Task: estimate the r2SCAN+U result for VO (Pmmn).
Answer: logarithmic derivative of the magnetic moment with respect to volume 0.37 and bulk modulus under hydrostatic loading 178 GPa

Q: What does r2SCAN+rVV10 give for La6PtP2S3 (C2/m)?
A: The net magnetization is 0.03 Bohr magnetons per atom.